r2SCAN+rVV10 predicts that the potassium sodium aluminum selenide KNa₃Al₄Se₆ [C2/m] has an average volume per atom of 24.8 Å³ per atom.